TASK on r²SCAN geometries gives In2O3 (cubic, Ia-3) with a substitutional Y content of 9.5×10²⁰/cm³ (3.12% of In lattice sites) (neutral dopant in a periodic supercell, site coordinated by 6 O, undoped r2SCAN lattice parameters, site symmetry 2, without SOC) (remark: not checked against measurements; another form is close in energy, and other methods may prefer it) a theoretical gap between the doped cell's filled and empty bands (at the sampled k-points) of 2.775 eV.
HSE06 on r²SCAN geometries predicts that SnO2 (P42/mnm) doped on the O site at an atomic ratio Se/(Se+O) of 2.08% (1.1×10²¹ cm⁻³) (periodic array of neutral dopants, at the undoped r2SCAN lattice, site symmetry m, no spin-orbit coupling) (remark: not checked against measurements; another form is close in energy, and other methods may prefer it; other states lie between the host-like edges) has a theoretical gap between the doped cell's filled and empty bands (at the sampled k-points) of 2.025 eV.
HSE06 on r²SCAN geometries predicts that β-Ga2O3:Tl (C2/m) with [Tl] = 1.6×10²¹ cm⁻³ (4.17% of the Ga sites) (periodic supercell, dopant charge state q = 0, site next to 6 O, undoped r2SCAN cell parameters, site point group m, SOC not included) (remark: not checked against measurements; other states lie between the host-like edges) has a theoretical gap between the doped cell's filled and empty bands (at the sampled k-points) of 3.936 eV.
LAK on r²SCAN geometries predicts that the Ia-3 phase of In2O3 in which yttrium substitutes for 6.25% of the indium atoms (1.9×10²¹ dopants per cm³) (neutral dopant in a periodic supercell, site coordinated by 6 O, undoped r2SCAN lattice parameters, site symmetry 2, without SOC) (remark: not checked against measurements; another form is close in energy, and other methods may prefer it) has a theoretical gap between the doped cell's filled and empty bands (at the sampled k-points) of 2.120 eV.